bismuth grain-boundary diffusion along the CSL Σ5 (210)[001] symmetric tilt boundary in face-centred cubic copper | PBEsol (remark: the same calculation in r2SCAN missed its lab check; may depend on the cell's width) | activation energy for migration of the Bi interstitial or interstitialcy along [001] 1.34 eV | activation energy for migration of the Bi interstitial or interstitialcy along [1-20] 1.34 eV